First-principles data

compound; symmetry; case; method; remark; defect formation energy [eV]
Ni5AgTe8; I-4m2; neutral Te vacancy (next to 1 Ag and 3 Ni), 28-atom cell, from the pure elements; TM; doubtful: it includes the strain energy of another functional's geometry; 1.05
ordered Ta0.5Nb0.5As0.5P0.5; Pc; neutral As vacancy (site 2 of 2), 32-atom cell, from the pure elements; HSE06; doubtful: it includes the strain energy of another functional's geometry; 4.35
CrMo7; R-3m; neutral antisite Mo on the Cr sublattice, 32-atom cell, Cr-rich; SevenNet-l3i5 (machine-learned potential); -; -0.02
ScHfSb; P4/nmm; neutral Sb-on-Sc antisite, 24-atom cell, from the pure elements; optB86b-vdW; doubtful: it includes the strain energy of another functional's geometry; 2.54
Ru2Pt5AgAl7; Cm; neutral Ru vacancy (site 1 of 2), 45-atom cell, from the pure elements; PBEsol; -; 0.69
ZrCuTlSe3; Cmcm; neutral antisite Zr on the Tl sublattice, 36-atom cell, from the pure elements; PBEsol; -; -0.18
GaPt9Hf2; P4/mmm; neutral Pt vacancy (site 2 of 4), 24-atom cell, from the pure elements; PBEsol; -; 2.25
BiSn2Ba5; I4/mcm; neutral Bi vacancy, 32-atom cell, from the pure elements; optPBE-vdW; doubtful: it includes the strain energy of another functional's geometry; 3.27
Ag7Cu2; R-3; neutral Cu interstitial, 36-atom cell, Cu-rich; PBEsol; -; 1.57
CoPS; Pmn21; neutral Co-on-S antisite, 24-atom cell, from the pure elements; PBEsol; doubtful; 3.51
Al2O3 (aluminum oxide); Cm; neutral O vacancy (2-fold site), 30-atom cell, O-rich; PBEsol; -; 5.58
SnZr5Sb2; C2/c; neutral H at an interstitial site, 32-atom cell, from the pure elements; r2SCAN+SOC; doubtful: it includes the strain energy of another functional's geometry; -0.07
MoNb3S7Se; R3m; neutral Nb vacancy (site 3 of 3), 36-atom cell, from the pure elements; GAM; doubtful: it includes the strain energy of another functional's geometry; 4.66
ZnAu8Hf2; C2/m; neutral Zn interstitial, 33-atom cell, from the pure elements; r2SCAN+SOC; doubtful: it includes the strain energy of another functional's geometry; 0.39
AlHf2N MAX phase; -; neutral N interstitial, 32-atom cell, from the pure elements; OFR2; doubtful: it includes the strain energy of another functional's geometry; -0.93
RbSbTe2; R3m; neutral F at an interstitial site, 28-atom cell, from the pure elements; PBEsol; -; -2.77
AlV15; Pm-3m; neutral B at an interstitial site, 32-atom cell, V-rich; PET-OMat-S (machine-learned potential); -; 0.54
SiP (silicon phosphide); -; neutral P vacancy in a sheet, 64-atom cell, P-rich; r²SCAN; doubtful; 3.17
Ga4ZnIr; I4/mcm; neutral Zn vacancy, 24-atom cell, from the pure elements; r²SCAN; -; 0.88
W4NbTa2; Cm; neutral antisite Nb on the Ta sublattice (14-fold site), 28-atom cell, from the pure elements; OFR2; doubtful: it includes the strain energy of another functional's geometry; 0.02
Al3RhRu2; P-3m1; neutral Al vacancy (next to 2 Rh and 6 Ru), 36-atom cell, from the pure elements; r2SCAN+D3(BJ)-ATM; -; 4.83
Pt5SiBi; P4/mmm; neutral Pt vacancy (11-fold site), 28-atom cell, from the pure elements; HSE06; doubtful: it includes the strain energy of another functional's geometry; 1.18
ZrMgSi2O7; C2; neutral Cu at an interstitial site, 33-atom cell, from the pure elements; MACE-MPA-0+D3(BJ) (machine-learned potential); -; 2.68
InGa6P7; P1; neutral In interstitial, 28-atom cell, from the pure elements; HSE06; doubtful: it includes the strain energy of another functional's geometry; 5.07